First-principles data

Crystal; System; Functional; Remark; Result
amorphous Ga-Zn mixed oxide with a molar Ga-to-Zn ratio of 5:1; "O atom (bonded to 3 Ga; 3.09 Å from the defect) at interstitial H (charge +1; as a hydroxyl; nearest metals Ga at 2.3 Å, Ga at 2.4 Å, Ga at 2.7 Å, Ga at 2.9 Å and Ga at 3.0 Å)"; LAK on r²SCAN geometries; "such values missed their lab check; a learned potential made the glass"; quadrupole coupling C_Q of ¹⁷O 5.74 MHz
amorphous Ga-Zn mixed oxide with a molar Ga-to-Zn ratio of 1:2; "O atom (bonded to 2 Ga and 2 Zn; 2.74 Å from the defect) at an O vacancy holding one H (charge +1; as H on metal; the missing O was bonded to 3 Ga; nearest metals Ga at 1.8 Å, Ga at 1.9 Å, Ga at 2.5 Å, Zn at 3.4 Å and Zn at 3.6 Å)"; HSE06 on r²SCAN geometries; "such values missed their lab check; a learned potential made the glass; includes a lasting rearrangement of the glass"; quadrupole coupling C_Q of ¹⁷O -3.50 MHz
amorphous oxide with a metal composition of In:Ga:Zn = 1:2:1; "O atom (bonded to 2 In and 1 Ga; 3.55 Å from the defect) at an O vacancy holding two H (charge 0; as two H on metals; the missing O was bonded to 2 Ga and 1 Zn; nearest metals Zn at 1.7 Å, Ga at 1.9 Å, Ga at 2.1 Å, Ga at 3.1 Å and Zn at 3.3 Å)"; LAK on r²SCAN geometries; "such values missed their lab check; a learned potential made the glass"; quadrupole coupling C_Q of ¹⁷O 4.21 MHz
amorphous In-Ga-Zn oxide (In:Ga:Zn = 2:3:1); "O atom (bonded to 1 In and 2 Ga; 2.96 Å from the defect) at an O vacancy holding two H (charge +2; as one H on metal and a hydroxyl; the missing O was bonded to 1 In and 2 Ga; nearest metals Ga at 1.9 Å, In at 1.9 Å, Ga at 3.1 Å, Ga at 3.2 Å and Ga at 3.6 Å)"; LAK on r²SCAN geometries; "such values missed their lab check; a learned potential made the glass; includes a lasting rearrangement of the glass"; quadrupole coupling C_Q of ¹⁷O 5.44 MHz
amorphous In-Zn mixed oxide with a molar In-to-Zn ratio of 2:1; "O atom (bonded to 4 In and 1 Zn; to 4 In without the defect; 3.98 Å from the defect) at interstitial H (charge -1; as a hydroxyl; nearest metals Zn at 2.5 Å, Zn at 2.7 Å, In at 2.7 Å, In at 3.0 Å and In at 3.0 Å)"; r2SCAN meta-GGA; "such values missed their lab check; a learned potential made the glass; the structure isn't a minimum in HSE06; it may ionize in a larger cell; metals trap two of the electrons, and in HSE06 such forms are almost never as stable as charge +1; includes a lasting rearrangement of the glass"; "quadrupole coupling C_Q of ¹⁷O 1.58 MHz; field-gradient asymmetry η 0.51"
amorphous In-Ga-Zn oxide (In:Ga:Zn = 1:4:1); O atom (bonded to 1 In, 2 Ga and 1 Zn at 1.88 to 2.19 Å), defect-free, quenched sample 7; HSE06 on r²SCAN geometries; "such values missed their lab check; a learned potential made the glass"; quadrupole coupling C_Q of ¹⁷O -3.06 MHz
amorphous oxide with a metal composition of In:Ga:Zn = 1:3:2; "O atom (bonded to 2 Ga and 1 Zn; 2.70 Å from the defect) at an O vacancy (charge 0; the missing O was bonded to 1 In and 2 Ga; nearest metals Ga at 1.8 Å, In at 1.8 Å, Ga at 2.8 Å, Ga at 3.3 Å and Zn at 3.3 Å)"; HSE06 on r²SCAN geometries; "such values missed their lab check; a learned potential made the glass"; quadrupole coupling C_Q of ¹⁷O 5.75 MHz
amorphous In-Zn mixed oxide with a molar In-to-Zn ratio of 5:1; "O atom (bonded to 2 In and 1 Zn; 3.70 Å from the defect) at an O vacancy holding one H (charge +1; as H on metal; the missing O was bonded to 3 In and 1 Zn; nearest metals In at 2.1 Å, In at 2.2 Å, In at 2.6 Å, Zn at 3.3 Å and In at 3.4 Å)"; LAK on r²SCAN geometries; "such values missed their lab check; a learned potential made the glass"; quadrupole coupling C_Q of ¹⁷O 3.53 MHz
amorphous oxide with a metal composition of In:Ga:Zn = 3:2:1; O atom (bonded to 2 Ga and 1 Zn at 1.82 to 2.18 Å), non-defective cell, melt-quench realization 5; r2SCAN meta-GGA; "such values missed their lab check; a learned potential made the glass"; "quadrupole coupling C_Q of ¹⁷O 4.79 MHz; field-gradient asymmetry η 0.41"
amorphous Ga-Zn mixed oxide with a molar Ga-to-Zn ratio of 1:1; "O atom (bonded to 3 Ga and 1 Zn; 3.30 Å from the defect) at interstitial H (charge -1; as a hydroxyl; nearest metals Ga at 2.4 Å, Zn at 2.5 Å, Zn at 2.5 Å, Ga at 2.8 Å and Ga at 3.0 Å)"; HSE06 on r²SCAN geometries; "such values missed their lab check; a learned potential made the glass; metals trap two of the electrons; the sign means little, as η is near 1"; quadrupole coupling C_Q of ¹⁷O 2.39 MHz
amorphous In-Ga mixed oxide with a molar In-to-Ga ratio of 1:5; "O atom (bonded to 3 Ga; 3.17 Å from the defect) at an O vacancy holding one H (charge -1; as H on metal; the missing O was bonded to 3 Ga; nearest metals Ga at 1.9 Å, Ga at 2.1 Å, Ga at 2.2 Å, Ga at 3.2 Å and Ga at 3.3 Å)"; LAK on r²SCAN geometries; "such values missed their lab check; a learned potential made the glass; metals trap two of the electrons, and in HSE06 such forms are almost never as stable as charge +1"; quadrupole coupling C_Q of ¹⁷O 5.12 MHz
amorphous In-Ga mixed oxide with a molar In-to-Ga ratio of 1:1; "O atom (bonded to 2 In and 2 Ga; 3.69 Å from the defect) at an O vacancy holding one H (charge -1; as H on metal; the missing O was bonded to 2 In and 2 Ga; nearest metals Ga at 1.9 Å, In at 2.1 Å, In at 2.2 Å, Ga at 2.3 Å and Ga at 3.6 Å)"; r2SCAN meta-GGA; "such values missed their lab check; a learned potential made the glass; metals trap two of the electrons, and in HSE06 such forms are almost never as stable as charge +1"; "quadrupole coupling C_Q of ¹⁷O -2.46 MHz; field-gradient asymmetry η 0.39"